Simulation summary

| Crystal | Case | Method | Remark | Result |
|---|---|---|---|---|
| amorphous InGaZnO4 of low density (4.75 g/cm³) | In atom (neighbours O at 2.10, 2.10, 2.11, 2.19 and 2.20 Å; nearest metal In at 3.15 Å; 2.34 Å from the defect) at an O vacancy (charge +1; the missing O was bonded to 1 In, 2 Ga and 1 Zn; nearest metals Ga at 1.9 Å, Ga at 2.1 Å, In at 2.3 Å, Zn at 2.5 Å and Ga at 2.9 Å) | LAK on r2SCAN geometries | a learned potential made the glass; this form is never the stable one in HSE06 | s-like net spin within the atom's PAW radius 0.005 electrons; spin-up minus spin-down p occupancy of the atom's PAW sphere 0.001 electrons; d-projected spin population within the atomic PAW sphere 0.002 electrons |
| amorphous indium gallium zinc oxide with an atomic ratio of In:Ga:Zn = 1:2:1 | Ga atom (neighbours O at 1.82, 1.87 and 1.89 Å; H at 1.58 Å; nearest metal Zn at 2.86 Å; 1.58 Å from the defect) at an O vacancy holding one H (charge 0; as H on metal; the missing O was bonded to 2 Ga and 1 Zn; nearest metals Ga at 1.6 Å, Zn at 2.1 Å, Ga at 2.3 Å, Ga at 3.1 Å and Zn at 3.1 Å) | LAK on r2SCAN geometries | a learned potential made the glass; this form is never the stable one in HSE06 | s-like net spin within the atom's PAW radius 0.003 electrons; spin-up minus spin-down p occupancy of the atom's PAW sphere 0.009 electrons; d-projected spin population within the atomic PAW sphere 0.001 electrons |
| amorphous indium gallium zinc oxide with an atomic ratio of In:Ga:Zn = 1:3:6 | Ga atom (neighbours O at 1.84, 1.85 and 1.93 Å; nearest metal Zn at 2.99 Å; 1.85 Å from the defect) with the most spin in its sphere at an O vacancy (charge +1; the missing O was bonded to 2 Ga and 2 Zn; nearest metals Ga at 1.8 Å, Zn at 1.9 Å, Ga at 2.4 Å, Zn at 2.4 Å and Ga at 3.5 Å) | LAK on r2SCAN geometries | a learned potential made the glass; this form is never the stable one in HSE06 | s-like net spin within the atom's PAW radius 0.134 electrons; spin-up minus spin-down p occupancy of the atom's PAW sphere 0.114 electrons; d-projected spin population within the atomic PAW sphere 0.003 electrons |
| amorphous indium gallium zinc oxide with an atomic ratio of In:Ga:Zn = 5:1:3 | In atom (neighbours O at 2.07, 2.10, 2.12, 2.15 and 2.29 Å; nearest metal In at 3.21 Å; 3.31 Å from the defect) at an O vacancy holding one H (charge 0; as H on metal; the missing O was bonded to 2 In, 1 Ga and 1 Zn; nearest metals In at 2.0 Å, In at 2.0 Å, In at 2.6 Å, In at 3.3 Å and Ga at 3.5 Å) | r2SCAN | a learned potential made the glass; the structure isn't a minimum in HSE06; it may ionize in a larger cell; this form is never the stable one in HSE06 | s-like net spin within the atom's PAW radius 0.006 electrons; spin-up minus spin-down p occupancy of the atom's PAW sphere 0.001 electrons; d-projected spin population within the atomic PAW sphere 0.000 electrons |
| a-Ga-Zn-O (cation ratio Ga:Zn = 1:1) | Zn atom (neighbours O at 2.03, 2.03, 2.03 and 2.18 Å; H at 1.81 Å; nearest metal Ga at 3.03 Å; 1.81 Å from the defect) at interstitial H (charge 0; as H on metal; nearest metals Zn at 1.7 Å, Zn at 1.8 Å, Ga at 3.2 Å, Ga at 3.3 Å and Ga at 3.3 Å) | HSE06 on r2SCAN geometries | a learned potential made the glass; the structure isn't a minimum in HSE06; this form is never the stable one in HSE06 | s-like net spin within the atom's PAW radius 0.002 electrons; spin-up minus spin-down p occupancy of the atom's PAW sphere 0.016 electrons; d-projected spin population within the atomic PAW sphere 0.037 electrons |
| a-Ga-Zn-O (cation ratio Ga:Zn = 2:1) | Ga atom (neighbours O at 1.82, 1.84 and 1.88 Å; nearest metal Ga at 2.74 Å; 1.58 Å from the defect) with the most spin in its sphere at an O vacancy (charge +1; the missing O was bonded to 3 Ga; nearest metals Ga at 1.6 Å, Ga at 1.9 Å, Ga at 2.1 Å, Zn at 3.2 Å and Ga at 3.2 Å) | LAK on r2SCAN geometries | a learned potential made the glass; this form is never the stable one in HSE06 | s-like net spin within the atom's PAW radius 0.069 electrons; spin-up minus spin-down p occupancy of the atom's PAW sphere 0.079 electrons; d-projected spin population within the atomic PAW sphere 0.011 electrons |
| a-In-Ga-O (cation ratio In:Ga = 1:5) | In atom (neighbours O at 2.13, 2.14, 2.16, 2.17, 2.22 and 2.43 Å; nearest metal Ga at 3.06 Å; 3.64 Å from the defect) at an O vacancy (charge +1; the missing O was bonded to 3 Ga; nearest metals Ga at 1.5 Å, Ga at 2.4 Å, Ga at 2.7 Å, Ga at 2.8 Å and Ga at 3.1 Å) | LAK on r2SCAN geometries | a learned potential made the glass; it may ionize in a larger cell; this form is never the stable one in HSE06 | s-like net spin within the atom's PAW radius 0.003 electrons; spin-up minus spin-down p occupancy of the atom's PAW sphere 0.000 electrons; d-projected spin population within the atomic PAW sphere 0.000 electrons |
| amorphous indium gallium zinc oxide with an atomic ratio of In:Ga:Zn = 4:1:1 | O atom (neighbours In at 2.15 Å (which has 5 O), In at 2.18 Å (5 O), Zn at 2.20 Å (5 O), In at 2.34 Å (6 O); 6.32 Å from the defect) at an O vacancy holding one H (charge 0; as H on metal; the missing O was bonded to 3 In and 1 Zn; nearest metals Zn at 1.6 Å, In at 2.1 Å, In at 2.2 Å, In at 3.6 Å and In at 3.6 Å) | HSE06 on r2SCAN geometries | a learned potential made the glass; this form is never the stable one in HSE06 | s-like net spin within the atom's PAW radius 0.006 electrons; spin-up minus spin-down p occupancy of the atom's PAW sphere 0.085 electrons |